Calculated properties

At the DFT-r2SCAN level, Cd3Sb2S4Te2 (space group R-3m) shows a calculated electronic band gap of 0.5 eV.

At the DFT-r2SCAN level, TaZrC2 (space group R3m) (in the unit cell of TaNbC2) shows a phonon resistivity ρ_ph perpendicular to c at T = 300 K of 38.20 μΩ-cm, an e-ph resistivity at 300 K (I ∥ c) of 58.90 μΩ-cm, an electron-phonon mass enhancement parameter λ of 0.803 and an electron mean free path at 300 K of 3.062 nm.